Calculated properties

Task: estimate the optB88-vdW//r2SCAN+rVV10 result for the reaction [C4H9S]* + Mo(cht)(CO)3 → [C4H9S]Mo(cht)(CO)2* + CO (Mo(cht)(CO)3 = tricarbonyl(cycloheptatriene)molybdenum) at a full inhibitor layer of butanethiol (bound by BuSH → C4H9S* + ½ H2; 5.6 per nm²), less one molecule per cell, on bare TiN(100) (1.78 nm² cell) (remark: not checked against measurements; a spectator ligand has slipped on or left its metal; the reference layer relaxed to a lower form).
Answer: reaction energy to the fully separated products, referenced to the separated reactants 2.17 eV

Task: estimate the rev-vdW-DF2 result for the RuH₂(PF₃)₄* ⟶ RuH(PF₃)₄* + H* dissociation on the mixed Ru/Si-terminated (110) facet of RuSi (CsCl type) (remark: this method puts whole depositions too far uphill).
Answer: reaction energy with each species adsorbed separately -0.16 eV

Task: estimate the r2SCAN+rVV10//rev-vdW-DF2 result for the surface reaction HCO_ads → CH_ads + O_ads on single-crystal Mo(321) (remark: not checked against measurements).
Answer: reaction energy with each species adsorbed separately -1.70 eV

Q: What does RPBE//rev-vdW-DF2 give for the reaction CH3OH* → CH2OH* + H* on Ru(10-15) precovered with 1.8 PhEt per nm² (1.69 nm² cell, PhEt: ethylbenzene) (remark: not checked against measurements)?
A: The reaction energy with each species adsorbed separately is -0.34 eV.

Task: estimate the optB88-vdW//rev-vdW-DF2 result for the reaction SiFI* → SiI* + F* on Si-terminated NbSi2(10-12) (remark: not checked against measurements; a pose with a barely broken bond is lower).
Answer: reaction energy with each species adsorbed separately -0.39 eV

Q: What does r2SCAN+rVV10 give for the reaction Si-CH3 + HF → Si-F + CH4 of one molecule with one Si-CH3 bond in organosilicate glass (SiCOH) with one methyl group to each Si (modelled as Si22C22O33H66) (at one 1.84 Å bond picked as typical, with the attacked Si bonded to 3 O and 1 C, and the leaving C to 3 H and 1 Si at angles of 110°, 111° and 112° to the bond) (remark: this method missed its lab check on reaction energies; the glass is a bond-switching model)?
A: The ΔEr (free gas + empty glass → reacted glass + free gaseous byproduct, < 0 if favorable) is -1.62 eV.

Task: estimate the r2SCAN+rVV10 result for the reaction HfCp(NMe2)3 → Hf(NMe2)3* + C5H5* (HfCp(NMe2)3 = (cyclopentadienyl)tris(dimethylamido)hafnium) on clean Co(0001) surface (0.84 nm² cell) (remark: not checked against measurements).
Answer: E(adsorbed products) − E(separated reactants), with the surface annealed -2.65 eV

Task: estimate the r2SCAN+rVV10 result for the reaction Na-O + H2O → Na-OH + H-O of one molecule with one Na-O bond in amorphous-phase Na₂Si₂O₅ (at one 2.23 Å bond picked as typical, with the attacked Na bonded to 5 O, and the leaving O to 1 Si and 3 Na at angles of 97°, 97° and 134° to the bond) (remark: this method missed its lab check on reaction energies; a learned potential made the glass; other bonds change too; the search is unsure in glasses with a metal; the attacked bond doesn't fully break).
Answer: reaction energy relative to the gas-phase molecule and the pristine glass (negative = exothermic) 0.36 eV

Q: What does r2SCAN+rVV10//rev-vdW-DF2 give for the surface reaction CH₃CH₂I_ads → CH₂CH₂I_ads + H_ads on single-crystal Ni(111) (remark: not checked against measurements)?
A: The reaction energy with each species adsorbed separately is 0.65 eV.

Q: What does RPBE//rev-vdW-DF2 give for the conversion of Ta(NH)I₂* to Ta(HI)NI* on N-terminated ε-TaN(101̄1) (remark: this method puts whole depositions too far uphill)?
A: The reaction energy with each species adsorbed separately is 1.94 eV.

Q: What does rev-vdW-DF2//r2SCAN+rVV10 give for the reaction WF6 → WF5* + F* at a full inhibitor layer of bis(dimethylamino)dimethylsilane (bound by SiMe2(NMe2)2 + H* → SiC4H12N* + C2H7N; 2.1 per nm²), less one molecule per cell, on OH-terminated amorphous SiO₂ (4.1 OH nm⁻²) (1.45 nm² cell) (remark: not checked against measurements; a product has no bond to the surface, and might desorb; one patch of a glass that a learned potential made; the reference layer relaxed to a lower form; the slab has a lower form)?
A: The reaction energy from the separated reactants to the adsorbed products is -0.72 eV.

Task: estimate the HSE06-D3(BJ)//r2SCAN+rVV10 result for the reaction O-H* + HfCpCl3 → O-Hf(C5H5)Cl2* + HCl (HfCpCl3 = trichloro(cyclopentadienyl)hafnium) on OH-terminated amorphous Ta₂O₅ (4.7 OH nm⁻²) (1.27 nm² cell) (remark: not checked against measurements; one patch of a glass that a learned potential made; other bonds change too; the slab has a lower form).
Answer: reaction energy from the separated reactants to the adsorbed products -1.58 eV, reaction energy to the fully separated products, referenced to the separated reactants -1.03 eV and energy of desorption of the volatile product 0.56 eV